At the DFT-LDA level, orthorhombic GaNi₄Y [Cmmm, no. 65] shows a near-Fermi-level density of states (DOS, window half-width ≈ 0.2 eV) of 0.510 states/eV per atom.

According to r2SCAN meta-GGA, rhombohedral ordered In₀.₅Ga₀.₅P₀.₇₅Sb₀.₂₅ [R3m, no. 160] has a near-Fermi-level density of states (DOS, window half-width ≈ 0.2 eV) of 0.021 states/eV per atom.

At the r2SCAN meta-GGA level, TaCu5 [P-62m] shows a near-Fermi-level density of states (DOS, window half-width ≈ 0.2 eV) of 0.398 states/eV per atom, an orientationally averaged unscreened plasma frequency of 4.321 eV, a basal-plane Drude plasma energy ħω_p of 4.584 eV, a bare c-axis plasma frequency ω_p,c of 3.741 eV, a mean ρ_0 × λ over crystal directions of 13.96 10⁻¹⁶ Ω m² and a ρ_0λ within the basal plane of 12.08 10⁻¹⁶ Ω m².

According to r2SCAN+rVV10, tetragonal Ag₂CuCoBa₄N₂ [I4/mmm, no. 139] has a near-Fermi-level density of states (DOS, window half-width ≈ 0.2 eV) of 0.477 states/eV per atom.

At the HSE06 hybrid DFT level, L12 Pt3In [Pm-3m] (+1.6% biaxial strain in the (111) plane) shows a near-Fermi-level density of states (DOS, window half-width ≈ 0.2 eV) of 0.582 states/eV per atom, an average v_F of 4.894 10⁵ m/s, an E(ε) − E(0) of 8.069 meV per atom and an average in-plane stress (tensile positive) of 4.854 GPa.

At the TPSS level, white tin (Sn) shows a near-Fermi-level density of states (DOS, window half-width ≈ 0.2 eV) of 0.480 states/eV per atom and an average v_F of 12.69 10⁵ m/s.

At the HSE06 hybrid DFT level, monoclinic In₅Cu₂Sr [C2/m, no. 12] shows a near-Fermi-level density of states (DOS, window half-width ≈ 0.2 eV) of 0.267 states/eV per atom.

According to N12-SX, cubic InAg₂Ca [Fm3̄m, no. 225] (at 1.5 GPa) has a near-Fermi-level density of states (DOS, window half-width ≈ 0.2 eV) of 0.335 states/eV per atom and an average v_F of 9.912 10⁵ m/s.

At the LAK level, hexagonal Li₂Ni₃Ba [P6/mmm, no. 191] shows a near-Fermi-level density of states (DOS, window half-width ≈ 0.2 eV) of 0.479 states/eV per atom.

According to LAK, LiRh2Al [Fm-3m] (on the lattice of MnRh2Al) has a near-Fermi-level density of states (DOS, window half-width ≈ 0.2 eV) of 0.562 states/eV per atom and an average v_F of 6.492 10⁵ m/s.

At the rVV10 level, 1T-NbSe₂ (uniaxially strained by -0.75% along [11̄00]) shows a near-Fermi-level density of states (DOS, window half-width ≈ 0.2 eV) of 0.637 states/eV per atom, an average v_F of 4.357 10⁵ m/s, an E(ε) − E(0) of 0.384 meV per atom and a uniaxial stress (+ tensile, − compressive) of -0.784 GPa.

At the DFT (PBEsol) level, orthorhombic Pt₂Nb [Immm, no. 71] (applied [100]–[001] shear of +4.5%) shows a near-Fermi-level density of states (DOS, window half-width ≈ 0.2 eV) of 0.534 states/eV per atom, an average v_F of 6.255 10⁵ m/s, an E(ε) − E(0) of 8.189 meV per atom and a shearing stress of 3.724 GPa.

At the vdW-DF-cx level, monoclinic FeMn₂CrTi₂ [C2/m, no. 12] (cell parameters taken from Zr₂CrMn₂Fe) (remark: doubtful) shows a near-Fermi-level density of states (DOS, window half-width ≈ 0.2 eV) of 0.984 states/eV per atom, an electron spin polarization in an energy window around E_F of 6.25 % and a max. atomic spin moment m_s of 2.305 Bohr magnetons.

According to AM05, In5AsSb4 [R3m] (on the lattice of Ga5AsSb4) has a near-Fermi-level density of states (DOS, window half-width ≈ 0.2 eV) of 0.025 states/eV per atom.

According to WC, cubic PtNiGe [F4̄3m, no. 216] (cell parameters taken from PdPtGe) has a near-Fermi-level density of states (DOS, window half-width ≈ 0.2 eV) of 0.654 states/eV per atom, an average v_F of 4.638 10⁵ m/s and a max. atomic spin moment m_s of 0.000 Bohr magnetons.

At the WC level, trigonal Al₂InPSb₂ [P3m1, no. 156] shows a near-Fermi-level density of states (DOS, window half-width ≈ 0.2 eV) of 0.043 states/eV per atom.

At the HSE12s level, tetragonal CuAg₂Mg [I4/mmm, no. 139] shows a near-Fermi-level density of states (DOS, window half-width ≈ 0.2 eV) of 0.249 states/eV per atom, an average v_F of 14.77 10⁵ m/s, an isotropic shear modulus μ (Hill approximation) of 26.38 GPa, an E_VRH of 71.00 GPa, an elastic modulus C11 of 95.37 GPa and an elastic modulus C12 of 67.17 GPa.

According to DFT (PBEsol), trigonal Al₇Ag₂ [P3̄1m, no. 162] (remark: doubtful) has a near-Fermi-level density of states (DOS, window half-width ≈ 0.2 eV) of 0.311 states/eV per atom.

According to DFT (PBEsol), monoclinic MnAgO₂ [C2/m, no. 12] ((100) plane strained biaxially by +2%, remaining dimensions unchanged) (remark: not the ground state) has a near-Fermi-level density of states (DOS, window half-width ≈ 0.2 eV) of 0.167 states/eV per atom, an average v_F of 2.231 10⁵ m/s, an electron spin polarization in an energy window around E_F of 50.35 %, a max. atomic spin moment m_s of 3.353 Bohr magnetons, an E(ε) − E(0) of 11.26 meV per atom and an average in-plane stress (tensile positive) of 7.112 GPa.

According to HSE06 hybrid DFT, In2SnBi2 [C2/m] (+1% biaxial strain in the (100) plane) (remark: doubtful) has a near-Fermi-level density of states (DOS, window half-width ≈ 0.2 eV) of 0.383 states/eV per atom.

At the r2SCAN meta-GGA level, monoclinic NiCoIr₂ [C2/m, no. 12] (uniaxially strained by +0.75% along [100]) shows a near-Fermi-level density of states (DOS, window half-width ≈ 0.2 eV) of 0.986 states/eV per atom, an average v_F of 3.964 10⁵ m/s, an electron spin polarization in an energy window around E_F of -21.34 %, a max. atomic spin moment m_s of 2.105 Bohr magnetons, an E(ε) − E(0) of 0.871 meV per atom and a uniaxial stress (+ tensile, − compressive) of 3.012 GPa.

At the rVV10 level, Zr2SSeTe2 [P3m1] (+0.8% uniaxial strain along [11-20]) shows a near-Fermi-level density of states (DOS, window half-width ≈ 0.2 eV) of 0.498 states/eV per atom, an E(ε) − E(0) of 0.289 meV per atom and a uniaxial stress (+ tensile, − compressive) of 0.405 GPa.

According to r2SCAN+SOC, hexagonal ordered Ti₂CS₀.₅Se₀.₅ [P6̄m2, no. 187] has a near-Fermi-level density of states (DOS, window half-width ≈ 0.2 eV) of 0.277 states/eV per atom.

According to r2SCAN meta-GGA, tetragonal Zn₂LaMg₂ [I4/mmm, no. 139] ((110) biaxial strain, ε = -1%) has a near-Fermi-level density of states (DOS, window half-width ≈ 0.2 eV) of 0.790 states/eV per atom, an E(ε) − E(0) of 1.461 meV per atom and an average in-plane stress (tensile positive) of -1.023 GPa.